Ir₄Ni (space group C2/m, no. 12), point defect Cu(Ir), site fraction 1/24 / PET-OMat-S (machine-learned potential) / ΔE_sub: 0.42 eV
rutile SnO₂ (space group P4₂/mnm, no. 136), point defect Si(O), site fraction 1/16 / HSE06 / ΔE_sub: 6.63 eV
MnIrPtGa (space group I4̄m2, no. 119), point defect Au(Ir), site fraction 1/8 / PBEsol / ΔE_sub: 0.86 eV
PdP₃ (space group Im3̄, no. 204), point defect B(P), site fraction 1/24 / r2SCAN / ΔE_sub: 1.15 eV
SnGeSi₄ (space group Pm, no. 6), point defect P(Si) (site 4 of 8), site fraction 1/16 / r2SCAN+rVV10 / ΔE_sub: 0.43 eV
FrAuCl₃ (space group I4/mmm, no. 139), point defect S(Cl) (site 1 of 2), site fraction 1/24 / r2SCAN / ΔE_sub: 2.37 eV
LiIrSn₄ (space group Fmmm, no. 69), point defect Au(Li), site fraction 1/4 / SOGGA (remark: doubtful: it includes the strain energy of another functional's geometry) / ΔE_sub: 1.12 eV
Mg₂Ga (space group P6̄2m, no. 189), point defect Sn(Mg) (13-fold site), site fraction 1/18 / HSE06 / ΔE_sub: 0.50 eV
Cr3Si-type Nb₃Si, point defect Mg(Nb), site fraction 1/24 / r2SCAN+rVV10 / ΔE_sub: 0.97 eV
CuMn₂S₄ (space group I4₁/amd, no. 141), point defect Ge(Mn), site fraction 1/8 / HSE06 (remark: doubtful: the cells may differ in a second way, such as a distortion that only some of them made, so their differences needn't come from the stated change) / ΔE_sub: 0.96 eV
SrBi₂O₄ (space group R3̄m, no. 166), point defect Ge(Bi), site fraction 1/8 / r2SCAN+D3(BJ) / ΔE_sub: -1.28 eV
tetradymite-type Bi₂Se₂Te, point defect Ag(Bi), site fraction 1/14 / r2SCAN+rVV10 (remark: doubtful) / ΔE_sub: 1.78 eV
Hf₅Si₃ (space group P6₃/mcm, no. 193), point defect Mg(Hf) (15-fold site), site fraction 1/20 / MACE-MPA-0 (machine-learned potential) / ΔE_sub: 1.42 eV
Hf₂Ti₂Al₃ (space group Cmmm, no. 65), point defect Zr(Hf), site fraction 1/8 / WC (remark: doubtful: it includes the strain energy of another functional's geometry) / ΔE_sub: -0.04 eV
TaRh₂Zn (space group I4/mmm, no. 139), point defect Hg(Zn), site fraction 1/8 / HSE06 (remark: doubtful: it includes the strain energy of another functional's geometry) / ΔE_sub: 1.33 eV
K₂PtTe₂ (space group C2/m, no. 12), point defect Cl(Te), site fraction 1/14 / PET-OMat-S (machine-learned potential) / ΔE_sub: -0.19 eV
SnGeSe₃ (space group P3̄1m, no. 162), point defect Bi(Sn), site fraction 1/6 / r2SCAN+rVV10 / ΔE_sub: -0.18 eV
Hf₂ZrTiSe₈ (space group P1, no. 1), point defect Cl(Se) (site 4 of 8), site fraction 1/16 / PET-OMat-S+D3(BJ) (machine-learned potential) / ΔE_sub: -0.93 eV
Ga₇P₃Sb₄ (space group Cm, no. 8), point defect Cd(Ga) (site 1 of 7), site fraction 1/21 / PBEsol / ΔE_sub: 0.74 eV
B2 IrAl (space group Pm-3m), Pd substituting for Ir, 1 in 16 / PET-OMat-S (machine-learned potential) / ΔE_sub: 0.59 eV
MAX-phase Ta₂GaC, point defect Pb(Ta), site fraction 1/16 / r2SCAN / ΔE_sub: 5.26 eV
La₈GeSe₇ (space group I4/mmm, no. 139), point defect S(Se) (site 2 of 2), site fraction 1/14 / HSE06 / ΔE_sub: -0.23 eV
Mg₂Si (space group Fm3̄m, no. 225), point defect Pt(Mg), site fraction 1/16 / r2SCAN (remark: doubtful) / ΔE_sub: 0.12 eV
YAg8Al4 (space group C2/m), Tl substituting for Al, 1 in 8 / HSE06 / ΔE_sub: 1.18 eV
BaIrNiZn (space group R3m), Ga substituting for Zn, 1 in 8 / r2SCAN / ΔE_sub: -0.51 eV
Cu₃TeS₃F (space group R3m, no. 160), point defect Al(Te), site fraction 1/4 / r2SCAN / ΔE_sub: -3.83 eV
ScZrRuIr (space group F4̄3m, no. 216), point defect W(Sc), site fraction 1/8 / AM05 (remark: doubtful: it includes the strain energy of another functional's geometry) / ΔE_sub: 2.88 eV
Cd₆S₅Se (space group P2/m, no. 10), point defect P(Se), site fraction 1/4 / PET-OMat-S+D3(BJ) (machine-learned potential) / ΔE_sub: 1.83 eV
β-WB (space group Cmcm, no. 63), point defect Al(B), site fraction 1/14 / LDA (remark: doubtful: it includes the strain energy of another functional's geometry) / ΔE_sub: 2.97 eV
PbSn₃Se₄ (space group Cmmm, no. 65), point defect P(Se) (next to 1 Pb and 5 Sn), site fraction 1/16 / LDA (remark: doubtful: it includes the strain energy of another functional's geometry) / ΔE_sub: 1.16 eV
Nb5Si3 (space group P63/mcm), Fe substituting for Si, 1 in 12 / PET-OMat-S (machine-learned potential) / ΔE_sub: 1.63 eV
Cd₂Zn₂SSe₃ (space group Amm2, no. 38), point defect Te(Se) (site 2 of 2), site fraction 1/12 / SG4 / ΔE_sub: 0.61 eV